Computed values

CeThSn6 [P4/mmm] by DFT-r2SCAN → mean Ce Bader volume 21.9 Å3, mean Th Bader volume 24.3 Å3, mean Sn Bader volume 27.8 Å3
YTi2Pt2 [I4/mmm, no. 139] by DFT-r2SCAN → mean Y Bader volume 16.6 Å3, mean Ti Bader volume 10.9 Å3, mean Pt Bader volume 30.3 Å3
Cs2ThPu3O12 [R-3] by r²SCAN+U → mean Cs Bader volume 42.3 Å3, mean Th Bader volume 18.4 Å3, mean Pu Bader volume 14.2 Å3, mean O Bader volume 17.4 Å3
Ta4SiC2As [P-6m2] by DFT-r2SCAN → mean Ta Bader volume 12.6 Å3, mean Si Bader volume 18.3 Å3, mean C Bader volume 11.6 Å3, mean As Bader volume 19.7 Å3